First-principles data

A C atom (in C3NiO3; bonded to O and Ni) of the adsorbed product of the step Ni(CO)4 → Ni(CO)3* + CO* on clean W(110) (adsorbate coverage of 0.88 per nm²) was studied in r2SCAN ΔSCF on r2SCAN+rVV10 geometries (remark: its lab check passed, but had no case like this; the product may have lower forms), where its C 1s binding energy (referenced to the Fermi level, calibrated to one measured line) equals 285.97 eV.
Within LAK on r2SCAN geometries, a Ga atom (bonded to 4 O; 2.70 Å from the defect) at interstitial H (charge -1; as H on metal; nearest metals Zn at 1.6 Å, Ga at 1.8 Å, Ga at 2.7 Å, Ga at 2.8 Å and Ga at 2.8 Å) in amorphous Ga-Zn oxide (Ga:Zn = 5:1) (remark: such values missed their lab check; a learned potential made the glass; usually not the lowest form at this charge) is found to have a ⁷¹Ga quadrupole coupling constant (C_Q) of 8.4 MHz.
Mg$_{Zr}$ in orthorhombic zirconium disilicide (No. 63) was studied in r²SCAN, where its QTAIM atomic charge q(Mg) equals 1.66 e, its magnetic moment on the Mg atom equals 0 μ_B, its relaxation volume ΔV$_{rel}$ equals 0.8 Å³ and its d$_{min}$(Mg-Si) equals 2.73 Å.
the elementary step chd* → cyclo[CH$_2$CHCHCHCHCH]* + H* on Mo(110) with coadsorbed PF$_3$ at 3.6 per nm² (1.12 nm² cell, chd: 1,3-cyclohexadiene) was studied in optB88-vdW//rev-vdW-DF2 (remark: the same calculation in rev-vdW-DF2 missed its lab check on clean surfaces' barriers), where its E$_{TS}$ − E$_{IS}$, with the adsorbed reactant as initial state equals 0.23 eV and its transition-state destabilisation relative to the clean surface, both energies referenced to the gas (positive = less stable) equals -0.17 eV.